Calculated properties

Mo3Si in Pm-3n, 0.2 at.% excess Mo | r²SCAN + dilute-defect thermodynamics (remark: this method missed its lab check on diffusion in compounds; a lower path may exist; the path's top is no true saddle, so the barrier is a little low) | total effective activation energy Q for diffusion by Si_i at 300 °C, sum of interstitial formation and migration terms 8.45 eV